Crystal & System & Functional & Remark & E° vs SHE [V] \\
\hline
aqueous half-reaction [Cu(C2H2O2S)(H2O)3] + e⁻ ⇌ [Cu(C2H2O2S)(H2O)2]⁻ + H2O & ligand, in any protonation state: thioglycolate & PBE0-D3(BJ)/SMD//B3LYP-D4 with 12 explicit outer waters & the method's mean absolute error on like measurements is 0.19 V & 0.09 \\